DFT results

crystal  case  method  remark  result
amorphous-phase InGaZnO4  Zn atom (bonded to 5 O; to 4 O without the defect; 3.77 Å from the defect) at an O vacancy (charge +2; the missing O was bonded to 1 In, 1 Ga and 1 Zn; nearest metals In at 2.1 Å, Ga at 2.3 Å, Zn at 2.4 Å, In at 3.0 Å and In at 3.4 Å)  DFT-r2SCAN  such values missed their lab check; a learned potential made the glass  ⁶⁷Zn C_Q 32.7 MHz; electric-field-gradient (EFG) asymmetry η 0.88
non-crystalline In-Zn oxide of metal composition In:Zn = 1:3  Zn atom (bonded to 4 O; 3.08 Å from the defect) at an O vacancy holding one H (charge +1; as H on metal; the missing O was bonded to 1 In and 3 Zn; nearest metals Zn at 1.9 Å, Zn at 2.0 Å, In at 2.3 Å, Zn at 2.4 Å and Zn at 3.1 Å)  LAK on r2SCAN geometries  such values missed their lab check; a learned potential made the glass  ⁶⁷Zn C_Q 11.9 MHz